Computed values

SCAN predicts that trigonal Ge5Si7 (P3m1) (under biaxial strain of -1% in the (10-10) plane) has a calculated band gap of 0.25 eV.

GW (G0W0 from PBE) predicts that tetragonal ordered Sn0.5Si0.5C (P-4m2) (under biaxial strain of +0.8% in the (001) plane) has a calculated band gap of 1.73 eV.

GW (G0W0 from PBE) gives orthorhombic hafnium germanate (Pmmn) a calculated band gap of 2.48 eV.

GW (G0W0 from LDA) gives zinc-blende BeS (F-43m) (-3% uniaxial strain along [001]) a calculated band gap of 4.24 eV. As measured, unstrained BeS (F-43m) has a band gap of 5.5 eV.